Q: What does HSE06 give for the (0 1 0) surface of yttrium bismuth oxide (YBiO$_{4}$) (space group C2/c) (11.0-Å-thick slab)?
A: The electron affinity is 5.5 eV.

Q: What does HSE06 give for La replacing Sr (La$_{Sr}$) in ordered Sr$_{0.5}$Ca$_{0.5}$Bi$_{3}$ (space group P4/mmm) (1 out of 4) (remark: doubtful)?
A: The energy of substitution is -0.6 eV.

Task: estimate the HSE06 result for a neutral vacant O site (Va$_{O}$) (next to 2 Ca and 4 Sr) in ordered Sr$_{0.75}$Ca$_{0.25}$O (space group Pm$\bar{3}$m) (relative to the pure elements, supercell of 32 atoms).
Answer: energy of formation 6.4 eV

Task: estimate the GFN1-xTB (tight binding) result for a neutral Si vacancy (site 2 of 5) in GeSi5 (space group P-6m2) (48-atom cell).
Answer: theoretical energy gap between occupied and unoccupied states 0.000 eV

Task: estimate the LDA result for AcLaTl2Te2Se2 (space group P2/m) (remark: doubtful: it includes the strain energy of another functional's geometry).
Answer: enthalpy of mixing ΔH$_{mix}$ from the P2/m end members AcLaTl$_{2}$Se$_{4}$ and AcLaTl$_{2}$Te$_{4}$ 33.90 meV/atom

Q: What does LDA give for the (100) surface of UNi2As2 (space group P4/nmm) (8.3 Å film)?
A: The magnetic moment is 0.4 Bohr magnetons per atom.

Q: What does r²SCAN give for the (110) surface of TiMoC (space group I41md) (4.5 Å film)?
A: The surface energy per unit area is 2.8 J m⁻².

Task: estimate the PET-OMat-S (machine-learned potential) result for neutral antisite P on the B sublattice (P$_{B}$) (site 1 of 4) in B$_{4}$P$_{3}$As (space group P3m1) (relative to the pure elements, supercell of 32 atoms).
Answer: energy of formation 2.6 eV

Q: What does HSE06 give for a neutral vacant Zn site (Va$_{Zn}$) (site 3 of 3) in HfFe$_{6}$Zn$_{6}$ intermetallic (space group C2/m) (simulation box of 26 atoms)?
A: The density of states N(E) averaged over approximately E$_{F}$ ± 0.4 eV is 0.400 states/eV per atom, the spin polarisation in the vicinity of the Fermi level is -16.56 %, the net spin magnetisation per cell is 31.1 Bohr magnetons and the max. atomic spin moment m$_{s}$ is 3.091 Bohr magnetons.

Q: What does HSE06 give for the (11$\bar{2}$0) surface of lanthanum bismuth sulfide (La$_{3}$BiS$_{2}$) (space group P$\bar{3}$m1) (6.4-Å-thick slab)?
A: The workfunction is 2.9 eV.

Task: estimate the HSE06 result for Nb$_{2}$Hf$_{2}$CN$_{2}$(1 0 0) (space group Imm2) (8.8-Å-thick slab).
Answer: density of states N(E) averaged over approximately E$_{F}$ ± 0.2 eV 0.294 states/eV per atom

Q: What does HSE06 give for a neutral vacant Rb site (Va$_{Rb}$) in rubidium magnesium gold telluride (RbMgAuTe$_{2}$) (space group C2/m) (simulation box of 30 atoms)?
A: The theoretical widest gap in the density of states around E$_{F}$ is 2.620 eV and the theoretical energy gap between occupied and unoccupied states is 0.000 eV.